First-principles data

Task: estimate the GGA-PBEsol result for the (11-20) surface of MoP (P-6m2) (6.4 Å film).
Answer: work function 4.61 eV

Q: What does vdW-DF-C09 give for N2VW(100) (Imm2) (8.4 Å film)?
A: The work function is 4.35 eV.

Task: estimate the GGA-PBEsol result for CdMg10Pb(10-10) (P-62m) (9.5 Å film).
Answer: work function 3.59 eV

Q: What does GGA-PBE give for orthorhombic palladium monosilicide(010) (5.2 Å film)?
A: The work function is 4.56 eV.

Task: estimate the r²SCAN result for Ni3Te2(010) (P2_1/m) (5.6 Å film).
Answer: work function 4.67 eV

Q: What does rev-vdW-DF2 give for a 2D sheet of 1T-cobalt ditelluride (3 layers)?
A: The work function is 5.09 eV.

Task: estimate the GGA-PBEsol result for Co2Ge3Hf3(001) (Cmcm) (6.6 Å film).
Answer: work function 4.55 eV

Task: estimate the LDA result for NbO4V(100) (P-42_1m) (9.4 Å film).
Answer: work function 5.48 eV

Q: What does GGA-PBEsol give for a (001)-oriented film of GePt2Si (about 7 Å thick (on the ordered crystal's own axes))?
A: The work function is 4.86 eV.

Task: estimate the LDA result for the (101) surface of ε-TiH2 (I4/mmm) (7.6 Å film).
Answer: work function 4.49 eV

Task: estimate the GGA-PBEsol result for IrRuSi2(110) (P4/mmm) (14.8 Å film).
Answer: work function 4.90 eV

Experimentally, HfN (Fm-3m) has a work function of 3.7 eV.
Q: What does r²SCAN give for rock-salt hafnium mononitride(001) (9.0 Å film)?
A: The work function is 2.19 eV.

Task: estimate the LDA result for C16 FeZr2(101) (10.4 Å film).
Answer: work function 3.97 eV

Measurements on NiSi (Pnma) find a work function of 4.84 eV.
Task: estimate the PW91 result for the (010) surface of MnP-type NiSi (Pnma) (10.2 Å film).
Answer: work function 4.83 eV

Q: What does GGA-PBEsol give for the (100) surface of TiCuAl2 (Pmn21) (4.1 Å film)?
A: The work function is 4.40 eV.

Task: estimate the rev-vdW-DF2 result for a sheet of CrTaSe4 (Pmn21) (1 layer).
Answer: work function 5.28 eV

Task: estimate the PBE0 result for a 2D sheet of Cl2Cu2P2W (Fmm2) (4 layers) (remark: doubtful: the step to a band edge, which was taken from another method's bands, may not hold here).
Answer: work function 3.40 eV

Q: What does GGA-PBEsol give for GeNiPd(001) (P4/nmm) (6.2 Å film)?
A: The work function is 4.49 eV.

Q: What does PBE+D3(BJ) give for a 2D sheet of CuO2Sn (P4mm) (2 layers) (remark: doubtful)?
A: The work function is 4.97 eV.

Q: What does GGA-PBE give for O4TiW(100) (Cmmm) (6.7 Å film)?
A: The work function is 4.64 eV.

Task: estimate the GGA-PBEsol result for the (110) surface of Cr2In (I4/mmm) (6.4 Å film).
Answer: work function 4.68 eV

Task: estimate the LDA result for CuSn4(110) (Ccce) (8.3 Å film).
Answer: work function 4.30 eV

Q: What does r²SCAN give for zirconium monosulfide(10-10) (P6_3/mmc) (11.6 Å film)?
A: The work function is 3.60 eV.

Task: estimate the rev-vdW-DF2 result for NiSi2Ta(100) (Pmn2_1) (6.1 Å film).
Answer: work function 4.67 eV